Task: estimate the Meep, on r2SCAN result for TaW₂GeSi₅ (I4mm) (gap: HSE06, wavelength: 365, period: 100, width: 27, height: 150).
Answer: WGP ER (λ = 365 nm) 57.3 dB and wire-grid transmission for the passed polarisation at 365 nm 65 %

Task: estimate the Meep, on r2SCAN result for Ga₄Bi₃As (I4̄2m).
Answer: WGP ER (λ = 365 nm) 54.8 dB and wire-grid transmission for the passed polarisation at 365 nm 59 %

Q: What does Meep, on r2SCAN give for Sc₃Ru₄Sn (Im3̄m) (gap: HSE06, wavelength: 365, period: 100, width: 30, height: 100)?
A: The WGP ER (λ = 365 nm) is 32.9 dB and the wire-grid transmission for the passed polarisation at 365 nm is 71 %.

Task: estimate the Meep, on r2SCAN result for Sr₂LaN₂ (R3̄m).
Answer: WGP ER (λ = 365 nm) 11.5 dB and wire-grid transmission for the passed polarisation at 365 nm 68 %

Q: What does Meep, on r2SCAN+rVV10 with the gap of HSE06 give for LiInSi (F-43m)?
A: The WGP ER (λ = 365 nm) is 51.6 dB and the wire-grid transmission for the passed polarisation at 365 nm is 54 %.

Task: estimate the Meep, on r2SCAN result for CuBeSi3 (P3m1) (gap: HSE06, wavelength: 365, period: 100, width: 30, height: 150).
Answer: WGP ER (λ = 365 nm) 37.8 dB and wire-grid transmission for the passed polarisation at 365 nm 53 %

Task: estimate the Meep, on r2SCAN+U result for Nb11VO12 (I4/mmm).
Answer: WGP ER (λ = 365 nm) 22.0 dB and wire-grid transmission for the passed polarisation at 365 nm 65 %

Task: estimate the Meep, on r2SCAN with the gap of HSE06 result for CuAlGe2As4 (I-4).
Answer: WGP ER (λ = 365 nm) 30.9 dB and wire-grid transmission for the passed polarisation at 365 nm 64 %